DFT results

formula & system & functional & remark & result \\
\hline
atomic O adsorbed on TiN(111), with a full layer of O in the places of the next N & coverage 1.08 per nm² & RPA@PBEsol//r²SCAN+rVV10 & not checked against measurements; an idealized termination; a bond of the surface opens & adsorption energy (negative if bound) -4.74 eV \\
Mo(NMe2)4 adsorbed on β-Si3N4(0001) with 6.0 NH2 and 6.0 NH per nm² & coverage 0.67 per nm², intact & ωB97M-V//r²SCAN+rVV10 & not checked against measurements & adsorption energy (negative if bound) -0.70 eV \\
SiI4 adsorbed on Cl-terminated Si(100)-(2×1) with one Cl per dimer atom & coverage 0.85 per nm², intact & ωB97M-V//r²SCAN+rVV10 & not checked against measurements & adsorption energy (negative if bound) -0.50 eV \\
Al(Me-amd)Cl2 adsorption on the Al/Ir-terminated (110) surface of IrAl & Me-amd: N,N'-dimethylacetamidinate & optB88-vdW//rev-vdW-DF2 & the same calculation in rev-vdW-DF2 missed its lab check & adsorption energy (negative if bound) -2.15 eV; formation energy (against Al(s), CH4(g), NH3(g), HCl(g) and H2(g)) -1.56 eV \\
acetylacetone (enol) adsorbed on Ir(111), with a quarter layer of O in fcc hollows (2×2) & coverage 0.98 per nm², intact & vdW-DF2 & not checked against measurements; a bond of the surface opens & adsorption energy (negative if bound) -0.37 eV \\
RuO2 adsorbed on Al-terminated RuAl(100) & - & RPBE//rev-vdW-DF2 & the same calculation in rev-vdW-DF2 missed its lab check & adsorption energy (negative if bound) -5.40 eV; formation energy (against Ru(s), H2O(g) and H2(g)) -0.12 eV \\
InMe3 adsorbed on α-cristobalite SiO2(101) with 4.9 F per nm² & coverage 0.61 per nm², intact & HSE06-D3//r²SCAN+rVV10 & not checked against measurements & adsorption energy (negative if bound) -0.49 eV \\
MoOBr2 adsorbed on Mo(321) & - & r²SCAN+rVV10//rev-vdW-DF2 & the same calculation in rev-vdW-DF2 missed its lab check; a pose with a barely broken bond is lower; some starts fell apart, so it may be short-lived & adsorption energy (negative if bound) -6.77 eV; formation energy (against Mo(s), HBr(g), H2O(g) and H2(g)) -5.98 eV \\
TiF4 on (1×1)-H/Ru(0001), H at fcc sites & coverage 0.99 per nm², intact & vdW-DF2 & not checked against measurements & adsorption energy (negative if bound) -0.25 eV \\
GeH4 adsorbed on amorphous Al2O3 with 7.2 F per nm² & coverage 0.90 per nm², intact & r²SCAN+rVV10 & not checked against measurements; one small patch, and a learned potential made the glass; the surface is metastable, as it has a lower form & adsorption energy (negative if bound) -0.47 eV \\
ZnMe2 adsorbed on Si0.5Ge0.5(100)-(2×1), with one H on each dimer atom & coverage 0.82 per nm², intact & RPBE-D3//r²SCAN+rVV10 & not checked against measurements; one random arrangement of the alloy; at best metastable, as a reacted form is lower in r2SCAN+rVV10 & adsorption energy (negative if bound) -0.42 eV \\
HCl adsorbed on the Cl-precovered (8.5 nm⁻²), Co/Si-terminated CoSi(100) surface & 1.17 nm² cell & optB88-vdW//rev-vdW-DF2 & the same calculation in rev-vdW-DF2 missed its lab check on clean surfaces; the surface itself rearranges & adsorption energy (negative if bound) -0.27 eV \\